Computed values

- rhombohedral KRb2TlCl6 (space group R-3): evGW@r²SCAN calculated lowest direct bandgap 6.055 eV
- orthorhombic HfCuGaAl (space group Pmmm): PET-MAD-S 1.6 (machine-learned potential) (remark: without LO-TO splitting) highest Γ-point phonon frequency 325 cm^-1
- Ta10NiPt (space group C2/m): MACE-MPA-0 (machine-learned potential) volume per atom 17.4 Å3/atom
- cubic Zr6AuSn (space group Pm-3): optB88-vdW density of states within about 0.4 eV of the Fermi energy 0.854 states/eV per atom
- orthorhombic CoPtAl2 (space group Pmc2_1): DFT (r2SCAN) (remark: doubtful: the cell's symmetry or starting geometry may have kept it from a lower structure) ΔHf -0.57 eV per atom
- rhombohedral BaAuZn2 (space group R-3m): hybrid DFT (HSE06) minimum optical phonon frequency ω_min at the Γ point (imaginary modes negative) 19.61 cm^-1
- rhombohedral CrCu3TeSe3 (space group R3m): hybrid DFT (HSE06) calculated bandgap energy 0.00 eV
- orthorhombic CaLaPt4 (space group Immm): r²SCAN+SOC ΔHf -0.95 eV per atom
- B4 MgO: hybrid DFT (HSE06) calculated lowest direct bandgap 5.170 eV [observed: MgO (Fm-3m): band gap 7.7 eV (approximate)]
- magnesite (MgCO3) (space group R-3c), -1.5% uniaxial strain along [1-100]: DFT (r2SCAN) calculated bandgap energy 5.70 eV
- tetragonal K2TlTaSe4 (space group I-42m), biaxial ε∥ = -2.4%, (001) plane: ωB97X calculated lowest direct bandgap 7.341 eV
- trigonal Mo3AlCN (space group P-3m1): hybrid DFT (HSE06) density of states within about 0.4 eV of the Fermi energy 0.582 states/eV per atom
- SnSi3 (space group Cm): GFN1-xTB (tight binding) volume per atom 24.1 Å3/atom
- Pd3Cu5 (space group Cmmm), +0.8% uniaxial strain along [001]: HSEsol (remark: doubtful: it relaxed to a cell whose proportions differ from the given one's by over 8%) calculated bandgap energy 0.00 eV
- monoclinic Cd3AsBr2Cl (space group Pm): TASK directional harmonic mean hole mass ⟨1/mh*⟩⁻¹ 0.354 mₑ
- orthorhombic K2Au2Se3S (space group Amm2): DFT (PBEsol) polycrystalline shear wave velocity 1.405 km/s, Debye temperature from elastic wave velocities 157.0 K
- CoBiTe (space group Pmn21): mBEEF volume per atom 21.6 Å3/atom
- rhombohedral ordered ZnS0.5Te0.5 (space group R3m), +5.4% shear, axes [0001] and [1-100]: hybrid DFT (HSE06) (remark: without LO-TO splitting) highest Γ-point phonon frequency 324 cm^-1
- cubic TiV2 (space group Fd-3m): DFT (PBEsol) minimum optical phonon frequency ω_min at the Γ point (imaginary modes negative) -121.7 cm^-1
- orthorhombic CuGeO3, under uniaxial strain of -0.5% in the [010] direction: DFT (r2SCAN) (remark: not the ground state) largest single-site spin moment (m_max) 0.687 Bohr magnetons
- trigonal Ga3Al2BAs6 (space group P3m1), biaxial ε∥ = +1.6%, (0001) plane: PET-OMAD-S (machine-learned potential) energy relative to the unstrained structure 5.101 meV atom⁻¹, ⟨σ∥⟩ (tension positive) 2.346 GPa
- LiZrIrSi (space group F-43m): DD-PBE0 calculated bandgap energy 1.76 eV
- D022 TaAl3, biaxial ε∥ = -1%, (001) plane: hybrid DFT (HSE06) density of states within about 0.2 eV of the Fermi energy 0.108 states/eV per atom, energy relative to the unstrained structure 3.535 meV atom⁻¹, ⟨σ∥⟩ (tension positive) -3.699 GPa
- rhombohedral KCaBr3 (space group R-3): PET-OMat-S (machine-learned potential) ΔHf -2.08 eV per atom
- YNiSi2 (space group R-3m): DFT (PBEsol) ab-plane ρ × λ 13.96 10⁻¹⁶ Ω m², c-axis resistivity–mean free path product 16.30 10⁻¹⁶ Ω m²
- Ti2IrNi3 (space group R-3m): DFT (r2SCAN) density of states within about 0.2 eV of the Fermi energy 1.112 states/eV per atom, ρ0λ averaged over transport directions 11.82 10⁻¹⁶ Ω m², ab-plane ρ × λ 12.67 10⁻¹⁶ Ω m², c-axis resistivity–mean free path product 10.41 10⁻¹⁶ Ω m²
- rhombohedral CsKS (space group R-3m): DFT (r2SCAN) (remark: doubtful) directional harmonic mean hole mass ⟨1/mh*⟩⁻¹ 3.356 mₑ
- trigonal Li3CeBi2 (space group P-3m1), biaxial ε∥ = -0.75%, (10-10) plane: r²SCAN+SOC largest single-site spin moment (m_max) 1.012 Bohr magnetons, magnitude of the largest atomic orbital magnetic moment 0.226 Bohr magnetons
- monoclinic RbSiH2 (space group C2), biaxial ε∥ = +2%, (100) plane: DFT (r2SCAN) minimum optical phonon frequency ω_min at the Γ point (imaginary modes negative) 54.43 cm^-1, ε∞ (isotropic average) 3.140, n_avg (long-wavelength limit, mean over directions) 1.772
- monoclinic RbAlTe2 (space group C2/c): vdW-DF3-opt1 (remark: doubtful: it includes the strain energy of another functional's geometry) ΔHf -0.80 eV per atom
- cubic IrPdCuGa (space group F-43m): HSEsol+SOC calculated bandgap energy 0.00 eV
- tetragonal Zr4Ru (space group I4/m): DFT (r2SCAN) density of states within about 0.2 eV of the Fermi energy 1.054 states/eV per atom